Calculated properties

- intergranular diffusion of Mo along the Σ5 (210)[001] symmetrical tilt boundary in fcc Ir: PBEsol (remark: the same calculation in r2SCAN missed its lab check) segregation energy relative to the most stable site in bulk Ir (negative = favourable) -0.10 eV